Q: What does r²SCAN+rVV10 give for initially bare InP(110), after adsorbing 6.1 HCl per nm² (1.47 nm² cell) (remark: a rebuilt layer, which a real surface needn't reach; from a provisional projection)?
A: The mean ICOHP per H–P bond, added H with 1 P neighbours is -6.57 eV and the mean BO(H–P) by ICOBI, added H bonded to 1 P is 0.95.

Q: What does r2SCAN give for pyrite-type silicon diphosphide (r²SCAN geometry)?
A: The Sharvin conductance per unit area through the (001) plane is 0.178 ×10¹⁵ S/m², the Sharvin conductance per unit area through the (110) plane is 0.188 ×10¹⁵ S/m² and the Sharvin conductance per unit area through the (111) plane is 0.190 ×10¹⁵ S/m².

Task: estimate the ωB97X-D3(BJ) result for the gas-phase reaction Si(OCH3)3(CH2CH2CH3) + HOSiH2OSiH2OH → Si(OCH3)2(CH2CH2CH3)(OSiH2OSiH2OH) + CH3OH (second reactant: a molecular model of a pair of neighbouring silanols; surface modeled: silica).
Answer: r_Si–O (new bond in product 1) 1.62 Å, Mayer bond order of the new Si-O bond in the first product 1.17, net atomic charge on the first product's reaction-site Si from Hirshfeld population analysis 0.53 e, H-O bond length in the second product (bond formed by the reaction) 0.96 Å and MBO of the newly formed H–O bond in product 2 0.98

Q: What does r²SCAN+rVV10 give for lone nickel atom on a free-standing one-layer GaS membrane with one missing S atom in the top face (transition state for permeation through the layer)?
A: The energy cost of deforming the sheet is 0.88 eV.

Task: estimate the LDA result for rutile TiO2 with 2 P for Ti and 2 N for O in 8 formula units (lowest arrangement found, stress-free, space group C2, the ideal rutile cell's axes a ≤ b, single domain at 0 K and fixed strain) (remark: the same calculation in r2SCAN+rVV10 missed its lab check; the rutile cell is partly reconstructed; the cell is polar, so this may be a frozen ferroelectric's response; undoped rutile TiO2 comes out much too soft).
Answer: smallest principal component of the static permittivity tensor 24.4, intermediate principal value of the static permittivity tensor 27.2 and highest principal value of the static permittivity tensor 54.0

Q: What does r²SCAN + SOC + Boltzmann transport with a constant mean free path give for Pd₁₃Tl₉ (P3̄m1) (r²SCAN geometry) (remark: the same calculation in r2SCAN missed its lab check; a component's sign depends on the scattering that is assumed)?
A: The ordinary R_H (B ∥ a, B → 0, 295 K) is -4.56 ×10⁻¹⁰ m³/C, the 295 K low-field ordinary Hall coefficient (B along c, electrons negative, holes positive) is 2.81 ×10⁻¹⁰ m³/C and the low-field ordinary Hall constant at 295 K, averaged over field directions (positive if hole-like) is -2.10 ×10⁻¹⁰ m³/C.

Task: estimate the optB88-vdW//r²SCAN+rVV10 result for H2O adsorbed on a full inhibitor layer of methanesulfonic acid (bound by MeSO3H → CH3SO3* + ½ H2; 5.4 per nm²) on clean Cu(111) surface (1.48 nm² supercell) (remark: r2SCAN+rVV10 missed its lab check on layers' densities and losses; includes a rearrangement of the surface).
Answer: molecular E_ads, negative for exothermic adsorption -0.36 eV

Task: estimate the r2SCAN result for an O atom (bonded to 1 Ga and 3 Zn; 3.86 Å from the defect) at an O vacancy holding two H (charge +2; as one H on metal and a hydroxyl; the missing O was bonded to 2 Ga and 1 Zn; nearest metals Ga at 1.8 Å, Ga at 1.9 Å, Zn at 2.3 Å, Zn at 2.7 Å and Zn at 3.6 Å) in amorphous Ga-Zn oxide (Ga:Zn = 1:2) (remark: such values missed their lab check; a learned potential made the glass).
Answer: ¹⁷O quadrupole coupling constant (C_Q) 3.61 MHz and asymmetry η_Q of the quadrupole coupling tensor 0.89

Task: estimate the rev-vdW-DF2 result for HCO* on C-precovered Rh(111), 4.0 C nm⁻² (surface cell area 1.01 nm²).
Answer: q_Bader(ads) -0.29 e, change in surface work function after adsorption -0.15 eV and maximum harmonic vibrational wavenumber of the adsorbate 2916 cm⁻¹

Task: estimate the ωB97M-V without VV10//ωB97X-D3(BJ) result for gaseous Zr(MeCp)2 (name: bis(methylcyclopentadienyl)zirconium).
Answer: electric dipole moment 0.55 D

Task: estimate the r²SCAN+rVV10 result for dysprosium-doped HfO₂ in the polar Pca2_1 phase, Dy on 12.5% of cation sites with compensating V_O on 3.12% of O sites (zero pressure, one Hf₂₈Dy₄O₆₂ SQS).
Answer: cell volume normalized per cation site 33.92 Å3 and average polar distortion amplitude per anion, measured from the fluorite positions 0.243 Å

Task: estimate the CCSD(T)//ωB97X-D3(BJ) result for the electron-attachment-induced cleavage of vapor-phase Co(O)H₂ into neutral Co(O)H and the atomic hydrogen anion (remark: not checked against measurements; some of this molecule's thresholds have a large triples correction; spin-contaminated; a species has a lower, rearranged form; the neutral has a lower form).
Answer: thermochemical threshold E_th(0 K) 0.87 eV

Task: estimate the r²SCAN ΔSCF on r²SCAN+rVV10 geometries result for a C atom (bonded to 3 C and Ru; C-C 1.41 to 1.50 Å, C-Ru 2.20 Å; one of 2 alike) of intact adsorbed (2,4-dimethylpentadienyl)(ethylcyclopentadienyl)ruthenium on bare Mo(110) (coverage 0.89 per nm²) (remark: not checked against measurements; partly dissociated, with a bond stretched by over 18%).
Answer: core-level C 1s binding-energy shift (relative to C bonded to 3 C and Ru in gaseous Ru(EtCp)(dmpd), 1.43, 1.43, 1.51 and 2.15 Å from its heavy neighbours, after adding the adsorbate-free surface's work function) -0.73 eV, initial-state part of the C 1s shift (relative to C bonded to 3 C and Ru in gaseous Ru(EtCp)(dmpd), 1.43, 1.43, 1.51 and 2.15 Å from its heavy neighbours, after adding the adsorbate-free surface's work function) 1.61 eV and final-state (screening) part of the C 1s shift (relative to C bonded to 3 C and Ru in gaseous Ru(EtCp)(dmpd), 1.43, 1.43, 1.51 and 2.15 Å from its heavy neighbours, after adding the adsorbate-free surface's work function) -2.34 eV

Q: What does HSE06 give for a Zr-on-Si substitution (ZrSi) in alpha-quartz silica (charge -1, spin 1/2, about C2 symmetry, nucleus: Si with 4 O at 1.60 to 1.62 Å, 4.96 Å from the atom with the most spin, mean of 2 alike) (remark: a lower, rearranged state exists; the isotropic part lacks core polarization)?
A: The ²⁹Si a_iso is -4.99 MHz and the ²⁹Si anisotropic HFCC A_aniso (A∥ = A_iso + 2A_aniso) is -0.22 MHz.

Task: estimate the r²SCAN + T-matrix and Boltzmann transport result for an As-on-In substitution (AsIn) in indium gallium zinc oxide (ZnInGaO₄) (R3m) (modeled as ordered, q = +2 defects at 1E20/cm³, no phonon scattering by electrons or holes) (remark: this method missed its lab check on dopants that give free carriers; the defect's scattering is probably a little low; the real, disordered material conducts heat much less well).
Answer: lattice thermal conductivity perpendicular to the c axis at 300 K 23.2 W/(m K) and lattice contribution to the thermal conductivity in the c direction at 300 K 17.8 W/(m K)

Task: estimate the r2SCAN result for layered hexagonal (held flat) Al0.75Sc0.25N with In on 8.33% of the cation sites (stress-free, one quasi-random Al32Sc12In4N48 cell) (remark: not checked against measurements).
Answer: cell length a 3.435 Å and unit-cell dimension along the c axis 4.330 Å

Q: What does B2GP-PLYP-D3(BJ)//ωB97X-D3(BJ) give for the gas-phase dissociative ionization e⁻ + MgMe(OH) → Mg(OH)⁺ + CH3 + 2 e⁻ (remark: not checked against measurements)?
A: The thermochemical threshold E_th(0 K) is 10.11 eV.

Q: What does CCSD(T)//ωB97X-D3(BJ) give for the electron-attachment-induced cleavage of vapor-phase TaFCl into neutral TaF and the atomic chlorine anion (remark: not checked against measurements; a ground state's spin is unsure; spin-contaminated)?
A: The thermochemical threshold E_th(0 K) is 1.33 eV.

Task: estimate the PBEsol result for the anatase polymorph of TiO₂ with 1 O-site vacancy and substitution of 1 Ti by Be per 8 formula units (minimum-energy configuration among those examined, at zero applied stress) (remark: the same calculation in r2SCAN+rVV10 missed its lab check; these methods wrongly put other TiO2 phases below rutile).
Answer: ΔE vs. rutile -33.4 meV per formula unit

Q: What does r²SCAN (VASP) give for Te on Al's site at the coherent twin boundary on (111) in Al (Fm-3m)?
A: The net atomic charge of Te from Bader analysis, site nearest the fault plane is -1.5 e, the distance from Te on the site closest to the fault plane to its nearest Al neighbor is 2.913 Å, the off-site shift Δr(Te) at the site closest to the fault is 0.00 Å, the Bader charge on Te in the bulk-like region far from the fault is -1.6 e, the distance from Te to its nearest Al neighbor in the bulk-like region far from the fault is 2.913 Å and the Te off-site displacement (far from the fault plane) is 0.00 Å.

Q: What does r²SCAN+rVV10 give for the reaction TiCl4 → TiCl3* + Cl* on amorphous Al₂O₃ surface bearing 7.2 OH groups per nm² (1.11 nm² supercell) (remark: an unconfirmed saddle; one patch of a glass that a learned potential made; other bonds change too; the saddle may be that of another motion; the slab has a lower form)?
A: The d_TS(Ti–O) of the bond formed in the reaction is 2.09 Å, the d_TS(Cl–Al) of the bond formed in the reaction is 2.17 Å, the Ti–Cl separation at the saddle point for the bond that breaks is 3.40 Å and the lower bound on the imaginary frequency of the transition state is 20 cm⁻¹.

Task: estimate the optB88-vdW//rev-vdW-DF2 result for Ni(NO)* → Ni* + NO* on the Ni(111) surface (remark: the same calculation in rev-vdW-DF2 missed its lab check; a ligand is bound by another atom than usual).
Answer: activation barrier relative to the adsorbed reactant 0.18 eV

Task: estimate the ωB97M-V//ωB97X-D3(BJ) result for the electron-attachment-induced cleavage of vapor-phase GeHFCl₂ into neutral GeHCl₂ and the atomic fluorine anion (remark: not checked against measurements).
Answer: thermochemical threshold E_th(0 K) 1.91 eV

Q: What does r²SCAN+rVV10//PBE0-D3(BJ) give for the gas-phase reaction SiH3N(CH3)2 → SiH3NCH3 + CH3 (remark: not checked against measurements)?
A: The Δ_rH(298 K) is 319.2 kJ mol⁻¹.

Q: What does PBE0-D3(BJ)//ωB97X-D3(BJ) give for the gas-phase dissociative ionization e⁻ + BMe(OH) → BMe⁺ + OH + 2 e⁻ (remark: not checked against measurements)?
A: The thermochemical threshold E_th(0 K) is 13.90 eV.

Q: What does transition-state theory on r²SCAN+rVV10 give for the reaction [C4H9S]* + Ru(tmm)(CO)3 → [C4H9S]Ru(tmm)(CO)2* + CO (Ru(tmm)(CO)3 = tricarbonyl(trimethylenemethane)ruthenium) at a full inhibitor layer of butanethiol (bound by BuSH + OH* → C4H9S* + H2O; 2.7 per nm²), less one molecule per cell, on amorphous TiO₂ surface bearing 4.1 OH groups per nm² (1.46 nm² supercell, gas pressure 10 Pa) (remark: not checked against measurements; from a constrained structure, not a true saddle; one patch of a glass that a learned potential made; with estimated vibrations)?
A: The Arrhenius activation energy E_a with the adsorbed state as initial state, T = 250 °C is 0.90 eV, the log10(ν / s⁻¹) of the reaction out of the adsorbed state at 250 °C is 13.2, the log10(k/s⁻¹) from the adsorbed state at 250 °C is 4.5, the log10(k_rev/s⁻¹) at 250 °C is 10.0 and the log10 of the reaction probability per impingement at T = 250 °C is -8.3.

Task: estimate the LC-ωPBE-D3(BJ)/SMD//B3LYP-D4 result for the aqueous cleavage of the Si-H bond of Si(OSiH3)3-H (a cluster model of silicon's native oxide) by F⁻ (3 further explicit waters, etchant at 1 mol/L, associative path) (remark: this method missed its lab check; the change with temperature is unreliable).
Answer: common logarithm of the transition-state theory (TST) rate per bond per second in 1 molar etchant at 80 °C -1.4

Task: estimate the ωB97M-V//ωB97X-D3(BJ) result for gaseous Ti(NH2)2(NMe2) (name: diamido(dimethylamido)titanium).
Answer: energy change of the cation on relaxation from the neutral geometry -0.25 eV

Q: What does DD-PBE0 on HSE06 geometries give for a Zn vacancy (VZn) in zincite (zinc oxide) (charge 0, spin 1, about Cs symmetry, nucleus: Zn with 4 O at 1.94 to 2.00 Å, 2.0 Å from the atom with the most spin, mean of 2 alike, the lower in isotropic coupling's size of 2 such)?
A: The ⁶⁷Zn electric quadrupole coupling e²qQ/h is 17.1 MHz and the spin-up minus spin-down electron count in the atom's Voronoi cell is 0.005 electrons.

Q: What does scalar-relativistic CCSD(T) give for a two-atom system of uncharged Ni and Lu in free space (lowest electronic state found, head-on collision, vs. center-of-mass energy) (remark: not checked against measurements)?
A: The r_min(E = 1 eV) is 1.674 Å, the r_min(E = 3 eV) is 1.600 Å, the r_min(E = 10 eV) is 1.453 Å and the r_min(E = 300 eV) is 0.842 Å.

Q: What does optB88-vdW//rev-vdW-DF2 give for cyclo[CH(SiH)CHCHCHCH]* dissociation to (Cp)* and SiH* over Si-terminated C49 TiSi₂(021) (indexed with a < c < b) (remark: the same calculation in rev-vdW-DF2 missed its lab check)?
A: The activation barrier relative to the adsorbed reactant is 0.58 eV.

Task: estimate the ωB97M-V/SMD//B3LYP-D4 result for the Si-N cleavage reaction in the SiN_x wet etch by aqueous H₂SO₄ (model cluster Si(NH₂)₂F-NHSiH₃) (extra explicit H2O: 3, etchant: 1 mol/L, preassociated, mechanism: associative) (remark: this method missed its lab check).
Answer: ΔE_elec of the reactant complex vs. separated reactants -79.6 kJ mol⁻¹, ΔE_elec of TS1 (Si-O formation) vs. separated reactants -72.4 kJ mol⁻¹, electronic energy of adduct IM1 with respect to the separated reactants -108.3 kJ mol⁻¹, relative electronic energy of TS2 (H transfer, separated reactants as zero) -102.4 kJ mol⁻¹, electronic energy of the adduct intermediate IM2 with respect to the separated reactants -121.2 kJ mol⁻¹ and E_elec(TS3, H transfer) − ΣE_elec(isolated reactants) -119.8 kJ mol⁻¹